Simulation summary

Within DFT-r2SCAN, a regular O atom near the interface of SiO2 on Si0.5Ge0.5(001) strained to Si (0.5 Å into the amorphous SiO2 from interface 2, total charge +1, reaction: H in a bond of the channel → H on the interface's O) (remark: one path at one site in one model; more than one step, with one saddle converged; not checked against measurements) is found to have a forward reaction barrier of 1.37 eV and a reverse activation energy of 1.00 eV. the homogeneous gas-phase step Cu(Me-amd) + OH ⟶ Cu(CH₃NC(CH₃)NCH₂) + H₂O, with Me-amd = N,N'-dimethylacetamidinate (Me-amd: N,N'-dimethylacetamidinate) was studied in PBE0-D3(BJ)//ωB97X-D3(BJ) (remark: the same calculation in ωB97M-V missed its lab check on transition metals' reaction enthalpies), where its 298 K reaction enthalpy equals -166.5 kJ mol⁻¹. A substitutional boron impurity next to a substitutional beryllium impurity (B_C–Be_C) in diamond (C) (charge 0, spin 1/2, about Cs symmetry, nucleus: C with 4 C at 1.52 to 1.56 Å, 1.52 Å from the atom with the most spin) was studied in DFT-HSE06 (remark: probably depends on the cell's size), where its ¹³C hyperfine tensor eigenvalue with the smallest absolute value equals 0.70 MHz, its principal ¹³C hyperfine coupling constant of intermediate magnitude equals -6.97 MHz, its largest-magnitude principal component of the carbon-13 HFC tensor equals -7.76 MHz and its part of the ¹³C hyperfine constant a_iso due to core-electron spin polarization equals -1.67 MHz. Within DFT-PBEsol, the band of the twist of SiH2 bonded to two O (one mode per cell) at the reacting site after the step O-SiH2(NHtBu)* + H2O → O-SiH2(OH)* + tBuNH2 (earlier: SiH2(NHtBu)2 binds at O-H and loses NHtBu as tBuNH2) on a-InGaZnO₄ (6.9 OH/nm²) (1.2 nm² per periodic cell) (remark: not checked against measurements; one small patch, and a learned potential made the glass; the product may have lower forms; rough, from few k-points) is found to have a per-cell infrared absorption intensity summed over x and y in the surface plane of 34 km/mol. Within r2SCAN+rVV10, MoCl₅ adsorbed on the clean Al(111) surface (undissociated, 0.91 molecules/nm²) is found to have a surface deformation energy of 0.52 eV, an adsorbate strain energy (distortion/interaction analysis) of 2.28 eV, an adsorbate-surface interaction energy E_int at the adsorbed geometry of -6.60 eV, an E_ads,nl (nonlocal dispersion part of the adsorption energy) of -0.51 eV, a ΔZPE of adsorption of 0.00 eV and an ω_max of the adsorbate (harmonic) of 355 cm⁻¹. Vacancy-mediated bismuth diffusion in NiAl in Pm-3m (Al-site substitutional–vacancy pair, vacancy also on the Al site) was studied in PBEsol on r2SCAN geometries (remark: not checked against measurements; in the lowest pair an atom of Ni has filled the Al vacancy and left its own site empty), where its binding energy of the solute–vacancy pair (positive values mean binding) equals 0.94 eV. Within DD-r2SCAN, F on O's site in alpha-quartz GeO2 in P3121 (net spin 0 μB at charge +1 and 1 μB at charge 0) (remark: one charge is never the lowest (negative U); one vibration describes it poorly; from an extrapolated curve; such barriers missed their lab check, and real ones can be far lower) is found to have a classical thermal barrier for electron capture from the 1D configuration-coordinate model, starting charge state +1 of 0.04 eV, a nonradiative electron capture barrier in the Marcus approximation, charge state +1 before capture of 0.05 eV and a hole capture barrier from Marcus theory (initial charge state 0) of 1.18 eV. the gas-phase insertion pathway from Nb(CH₃)₃Cl₂ + SiF₂ to Nb(SiF₂CH₃)(CH₃)₂Cl₂ was studied in PBE0-D3(BJ)//ωB97X-D3(BJ) (remark: the same calculation in ωB97M-V missed its lab check on transition metals' reaction enthalpies), where its 298 K reaction enthalpy equals -174.9 kJ mol⁻¹. Within PBEsol on HSE06 geometries, Ca on Hf's site next to Sn on Hf's site in monoclinic HfO2 in P21/c (charge -1, spin 1/2, about C1 symmetry, nucleus: Hf with 7 O at 1.98 to 2.32 Å, 2.09 Å from the atom with the most spin) (remark: this charge is never the stable one) is found to have a N↑ − N↓ in the atom's Voronoi cell of -0.010 electrons. Within optB88-vdW//rev-vdW-DF2, the surface reaction NbI₅* → NbI₄* + I* on silicon-terminated NbSi₂(10-12) precovered with 6.5 CH₃/nm² (slab cell with a surface area of 1.53 nm²) (remark: the same calculation in rev-vdW-DF2 missed its lab check on clean surfaces' barriers; the surface itself rearranges; includes a transfer of charge that depends on the cell, and is probably overstated; the barrier may be far too high, as the path may not begin at the reactant's lowest pose; the layer rearranges into a higher form than its reference, and a lower one may exist; may include a further rebuilding of the surface) is found to have an activation barrier relative to the adsorbed reactant of 2.31 eV. Within LAK on r2SCAN geometries, heavily doped InAs (F-43m) with 3.12% substitution of In by Hf ([Hf] = 5.6×10²⁰ cm⁻³) (non-SOC calculation, ordered array of charge-neutral dopants, undoped r2SCAN+rVV10 cell parameters) (remark: the same calculation in HSE06 missed its lab check; dopant states pin the Fermi level, so the carrier count is an estimate) is found to have a calculated Eg(doped) − Eg(undoped), taken between host-like band edges of 0.168 eV. a 4-monolayer MoSe₂ film stacked AbA, CaC, BcB, CbC from bottom to top (atomic planes listed from the bottom, A/B/C for anions and a/b/c for cations) was studied in optB86b-vdW (remark: not checked against measurements; sensitive to the choice of valence shells), where its binding energy per interface between layers equals 25.10 meV/Å². Within PBEsol on HSE06 geometries, Co on Ti's site in tetragonal SrTiO3 in I4/mcm (charge 0, spin 1/2, about C1 symmetry, nucleus: Co with 6 O at 1.82 to 1.95 Å, part of the defect and with the most spin) (remark: some of the distortion may be the host's own) is found to have a N↑ − N↓ in the atom's Voronoi cell of 0.730 electrons. the reaction SiH3Cl* → SiH3* + Cl* on Si-terminated tetragonal WSi2(112) precovered with 16.9 F per nm² (1.24 nm² cell) was studied in optB88-vdW//rev-vdW-DF2 (remark: the same calculation in rev-vdW-DF2 missed its lab check on clean surfaces' barriers; the surface itself rearranges; the layer rearranges into a higher form than its reference, and a lower one may exist; the layer has a lower arrangement that the search missed; may include a further rebuilding of the surface), where its reverse activation energy relative to the separately adsorbed products equals 3.22 eV. Within HSE06 ΔSCF, an added S atom (bonded to 3 O at 1.51 to 1.61 Å; 2.3 Å into the amorphous InGaZnO4 from the interface) at an O vacancy with added S (charge +6; 2.3 Å into the amorphous InGaZnO4 from the interface) in a stack of a-Al₂O₃/a-InGaZnO₄ stack (remark: atoms' shifts narrowly missed their lab check; one small model of the interface; includes a wider rearrangement of the stack; an unsure alignment; atoms move off their sites; the passivant doesn't stay bonded at the defect) is found to have a S 2p3/2 core-electron binding energy (CEBE) relative to Ev of amorphous InGaZnO₄, after one-point calibration to experiment of 166.67 eV. Within r2SCAN with semicore states, a Ga atom (bonded to 4 O at 1.81 to 1.86 Å) in amorphous In-Ga-Zn oxide (In:Ga:Zn = 1:4:1) (defect-free, quenched sample 4) (remark: such values missed their lab check; a learned potential made the glass) is found to have a nuclear quadrupole coupling constant C_Q of ⁷¹Ga of -16.6 MHz.